Simulation summary

ωB97M-V//ωB97X-D3(BJ) run on gaseous ScCl2(SMe), name: dichloro(methanethiolato)scandium finished: Sc 3d component of the MO hosting the attached electron after geometry relaxation of the anion = 60 %, Sc 4s component of the MO hosting the attached electron after geometry relaxation of the anion = 23 %, weight of the relaxed anion's excess-electron orbital outside the span of the occupied free-atom shells = 17 %, rms radius of the added electron's orbital at the anion equilibrium geometry = 1.6 Å